Calculated properties

At the perturbation theory (r²SCAN) level, CsSnAs in P63mc (temperature: 600, bands: hse06, carriers: holes, doping: 19) shows a clamped-ion permittivity ε∞ used for AMSET transport calculations of 9.2.
At the perturbation theory (r²SCAN) level, rhombohedral Bi₃ScS₆ in R3̄, no. 148 shows a clamped-ion permittivity ε∞ used for AMSET transport calculations of 9.5.
At the perturbation theory (r²SCAN) level, rhombohedral P₄Se₃ in R3m, no. 160 (temperature: 600, bands: hse06, carriers: holes, doping: 21) shows a clamped-ion permittivity ε∞ used for AMSET transport calculations of 5.5.
At the perturbation theory (r²SCAN) level, triclinic LiMoO₂ in P1̄, no. 2 shows a clamped-ion permittivity ε∞ used for AMSET transport calculations of 9.2.
At the perturbation theory (r²SCAN) level, tetragonal Al₂BiAs in I4̄2d, no. 122 shows a clamped-ion permittivity ε∞ used for AMSET transport calculations of 11.1.
At the perturbation theory (r²SCAN) level, monoclinic Ag₂InGaTe₂Se₂ in Pc, no. 7 shows a clamped-ion permittivity ε∞ used for AMSET transport calculations of 8.3.
At the perturbation theory (r²SCAN) level, monoclinic In₃AsS₃ in Cm, no. 8 shows a clamped-ion permittivity ε∞ used for AMSET transport calculations of 6.6.
At the perturbation theory (r²SCAN) level, sulvanite-type Cu₃VTe₄ (temperature: 600, bands: hse06, carriers: electrons, doping: 19) shows a clamped-ion permittivity ε∞ used for AMSET transport calculations of 10.1.
At the perturbation theory (r²SCAN) level, RaLa2ZnTe5 in I4/mcm (temperature: 900, bands: hse06, carriers: electrons, doping: 19) shows a clamped-ion permittivity ε∞ used for AMSET transport calculations of 8.8.
At the perturbation theory (r²SCAN+U) level, cubic GeWO₄ in P2₁3, no. 198 (temperature: 600, bands: hse06, carriers: holes, doping: 19) shows a clamped-ion permittivity ε∞ used for AMSET transport calculations of 3.7.
According to perturbation theory (r²SCAN), cubic TiPdPb in F4̄3m, no. 216 (temperature: 600, bands: hse06, carriers: electrons, doping: 19) has a clamped-ion permittivity ε∞ used for AMSET transport calculations of 24.9.
At the perturbation theory (r²SCAN) level, Os2HfSi in Fm-3m (temperature: 900, bands: hse06, carriers: holes, doping: 19) shows a clamped-ion permittivity ε∞ used for AMSET transport calculations of 21.0.
According to perturbation theory (r²SCAN), triclinic GaGe₂SbTe₆ in P1, no. 1 has a clamped-ion permittivity ε∞ used for AMSET transport calculations of 13.4.
According to perturbation theory (r²SCAN), tetragonal CuAu₂NbTe₄ in P4̄2m, no. 111 (temperature: 600, bands: hse06, carriers: electrons, doping: 19) has a clamped-ion permittivity ε∞ used for AMSET transport calculations of 9.5.
According to perturbation theory (r²SCAN), rhombohedral Li₃Zr₃TiNi₄In₃Pb in R3m, no. 160 (temperature: 300, bands: hse06, carriers: electrons, doping: 19) has a clamped-ion permittivity ε∞ used for AMSET transport calculations of 23.9.
According to perturbation theory (r²SCAN), Au2SbAsTe2 in Cc (temperature: 600, bands: hse06, carriers: holes, doping: 19) has a clamped-ion permittivity ε∞ used for AMSET transport calculations of 32.2.
According to perturbation theory (r²SCAN), hexagonal TlScSe₂ in P6₃/mmc, no. 194 (temperature: 300, bands: hse06, carriers: electrons, doping: 19) has a clamped-ion permittivity ε∞ used for AMSET transport calculations of 9.0.
According to perturbation theory (r²SCAN), rutile TiO₂ in P4₂/mnm, no. 136 (temperature: 900, bands: hse06, carriers: holes, doping: 19) has a clamped-ion permittivity ε∞ used for AMSET transport calculations of 7.0.
According to perturbation theory (r²SCAN), cubic La₃Cu₃Bi₄ in I4̄3d, no. 220 (temperature: 300, bands: hse06, carriers: holes, doping: 19) has a clamped-ion permittivity ε∞ used for AMSET transport calculations of 25.3.
At the perturbation theory (r²SCAN) level, NaCl-type BaSe (temperature: 300, bands: hse06, carriers: holes, doping: 19) shows a clamped-ion permittivity ε∞ used for AMSET transport calculations of 4.8.
At the perturbation theory (r²SCAN) level, cubic Ca₆PbN₂Se in Fm3̄m, no. 225 (temperature: 600, bands: hse06, carriers: holes, doping: 19) shows a clamped-ion permittivity ε∞ used for AMSET transport calculations of 10.0.
At the perturbation theory (r²SCAN) level, CuPt-ordered Ga2AsP in R3m shows a clamped-ion permittivity ε∞ used for AMSET transport calculations of 10.3.
At the perturbation theory (r²SCAN) level, rhombohedral GeSe (temperature: 600, bands: hse06, carriers: holes, doping: 19) shows a clamped-ion permittivity ε∞ used for AMSET transport calculations of 24.9.
According to perturbation theory (r²SCAN), cubic Hf₃Ni₃Sb₄ in I4̄3d, no. 220 (temperature: 300, bands: hse06, carriers: electrons, doping: 19) has a clamped-ion permittivity ε∞ used for AMSET transport calculations of 28.1.
At the perturbation theory (r²SCAN) level, cubic Sr₃BiN in Pm3̄m, no. 221 (temperature: 900, bands: hse06, carriers: holes, doping: 19) shows a clamped-ion permittivity ε∞ used for AMSET transport calculations of 9.3.
According to perturbation theory (r²SCAN), sapphire (Al₂O₃) (temperature: 300, bands: hse06, carriers: electrons, doping: 19) has a clamped-ion permittivity ε∞ used for AMSET transport calculations of 3.1.
At the perturbation theory (r²SCAN) level, monoclinic CdZn₂O₃ in Cc, no. 9 shows a clamped-ion permittivity ε∞ used for AMSET transport calculations of 5.6.
At the perturbation theory (r²SCAN) level, tetragonal Ga₄SnTe₉ in P4, no. 75 (temperature: 600, bands: hse06, carriers: electrons, doping: 19) shows a clamped-ion permittivity ε∞ used for AMSET transport calculations of 12.9.
According to perturbation theory (r²SCAN), monoclinic AgAuAs₂Te₂ in Cc, no. 9 (temperature: 600, bands: hse06, carriers: holes, doping: 19) has a clamped-ion permittivity ε∞ used for AMSET transport calculations of 22.9.
According to perturbation theory (r²SCAN), 2H-MoTe2 in P63/mmc (temperature: 600, bands: hse06, carriers: holes, doping: 19) has a clamped-ion permittivity ε∞ used for AMSET transport calculations of 15.4.
At the perturbation theory (r²SCAN) level, LaBi3Te6 in C2/m (temperature: 900, bands: hse06, carriers: electrons, doping: 19) shows a clamped-ion permittivity ε∞ used for AMSET transport calculations of 12.7.
At the perturbation theory (r²SCAN) level, orthorhombic CsGaSb₄ in Pnma, no. 62 (temperature: 600, bands: hse06, carriers: electrons, doping: 19) shows a clamped-ion permittivity ε∞ used for AMSET transport calculations of 10.6.